tetragonal Ca2SrBaSe8 [P422, tetragonal], fixed BaSrCa2Te8 cell by HLE17 => mean electron effective mass 0.56 electron masses
monoclinic C3H6N6O5 [P2_1/c, monoclinic] by HSE06+D3(BJ) (remark: doubtful) => mean electron effective mass 7.02 electron masses
triclinic C10H22MgN4O16P4 [P-1, triclinic], at 8 GPa by rVV10 (remark: doubtful) => mean electron effective mass 6.12 electron masses
monoclinic Ta2CdO6 [C2/m, monoclinic] by GGA-PBEsol => mean electron effective mass 0.89 electron masses
C4H5PO4S [P-1] by rVV10 (remark: doubtful) => mean electron effective mass 4.92 electron masses
monoclinic Cd8S6TeSe [Pm, monoclinic] by mBJ => mean electron effective mass 0.22 electron masses
thortveitite-type Mg2As2O7 [C2/m, monoclinic], uniaxially strained by +2% along [010] by r²SCAN => mean electron effective mass 0.41 electron masses
AgRbK2Cl4 [P2/m] by r²SCAN => mean electron effective mass 0.47 electron masses
SrHgGeSe4 [Ama2] by GGA-PBEsol => mean electron effective mass 0.45 electron masses
monoclinic Na6AsPS8 [Pm, monoclinic], uniaxial strain ∥ [001]: +2%, transverse dimensions constant by vdW-DF-cx (remark: doubtful) => mean electron effective mass 1.98 electron masses
HfTi3O8 [Cm], +2% biaxial strain in the (001) plane, other dimensions held by r²SCAN => mean electron effective mass 0.81 electron masses
C28H24N2O4S4 [P-1], at 2 GPa by r2SCAN+D3(BJ) => mean electron effective mass 1.67 electron masses
orthorhombic V2CuO6 [Amm2, orthorhombic] by OFR2 (remark: doubtful) => mean electron effective mass 4.88 electron masses
LiCdInSe3 [Cm], +3% biaxial strain in the (010) plane by HSEsol => mean electron effective mass 0.17 electron masses
monoclinic Si2H2Cl4 [P2_1/c, monoclinic], uniaxial strain ∥ [001]: +1.5%, transverse dimensions constant by rVV10 (remark: doubtful) => mean electron effective mass 1.77 electron masses
orthorhombic GaTlTe2 [Ama2, orthorhombic] by GGA-PBEsol (remark: doubtful: the gap is so narrow that the bands may be inverted) => mean electron effective mass 0.24 electron masses
monoclinic C10H4Br4N2 [Cc, monoclinic], at 2 GPa by r2SCAN+D3(BJ)-ATM => mean electron effective mass 2.57 electron masses
monoclinic CO2 [C2/c, monoclinic], at 1.5 GPa by EV93 => mean electron effective mass 0.72 electron masses
monoclinic C10F8 [P2_1/c, monoclinic], at 0.5 GPa by rVV10 => mean electron effective mass 6.20 electron masses
trigonal GeGaPSe [P3m1, trigonal] by rev-vdW-DF2 (remark: doubtful: the gap is so narrow that the bands may be inverted) => mean electron effective mass 0.23 electron masses
cubic MnCsBr3 [Pm-3m, cubic], fixed CsMnCl3 cell by GAM => mean electron effective mass 0.81 electron masses
triclinic C4H5N3O5 [P-1, triclinic], (001)-plane biaxial strain: -2.4% by HSE06+D3(BJ) => mean electron effective mass 3.59 electron masses
cubic Hg3Sc2Sb4 [P-43m, cubic], uniaxially strained by +2.4% along [110] by revTPSS => mean electron effective mass 0.42 electron masses
trigonal CaAt2 [P-3m1, trigonal], (0001)-plane biaxial strain: +3% by DFT-LDA => mean electron effective mass 0.21 electron masses